Computed values

[HSE06] Al2O3 (Pnnm): calculated energy gap = 5.23 eV; vs expt.: Al2O3 (sapphire, R-3c): band gap 9.0 eV (300 K)
[r2SCAN+SOC] Nb5VSn2 (P-4m2, tetragonal): mean atomic volume = 18.1 A^3/atom
[HSE12s] TiMoSi4C6 (Pmm2, orthorhombic): mean atomic volume = 11.0 A^3/atom
[optB86b-vdW] CoCN2 (P63/mmc, hexagonal): mean atomic volume = 8.8 A^3/atom
[BEEF-vdW] WZr3Si3Ge (Pm, monoclinic): DOS near EF (about ±0.2 eV) = 0.538 states/eV per atom
[r²SCAN] Ni2Si (P-62m): density ρ = 7.538 g/cm^3, average nearest-neighbor distance ⟨dNN⟩ = 2.327 angstrom, lattice parameter along the a axis = 6.402 angstrom, unit-cell parameter c = 2.709 angstrom, average Ni-site bond length (first coordination sphere) = 2.441 angstrom; vs expt.: Ni2Si (Pnma): density 7.21 g/cm³ (290 K)
[SCAN+rVV10] Cs3Au3P2 (R-3m, rhombohedral), +1.5% [11-20] uniaxial strain: mean atomic volume = 31.8 A^3/atom
[r²SCAN] ZrCo3B (Pm-3m, cubic): minimum optical phonon frequency ω_min at the Γ point (imaginary modes negative) = 127.6 cm-1